DFT results

| formula | space group | theory | intrinsic resistivity at 300 K [micro-ohm cm] |
|---|---|---|---|
| BaNi2Ge | Pmmn | r²SCAN | 20.0 |
| L10-ordered MnIr | - | PBEsol | 9.4 |
| Sc3Ge2S | Immm | r²SCAN | 28.0 |
| Pd3Bi2S2 | I2_13 | PBEsol + SOC | 59.0 |
| AgAuZn2 | Fm-3m | r²SCAN | 6.6 |
| Zr2Fe3Si | P63/mmc | PBEsol | 35.0 |
| Zr5GeSb3 | P6_3/mcm | PBEsol + SOC | 62.0 |
| YPdAuSi2 | I-4m2 | r²SCAN | 13.0 |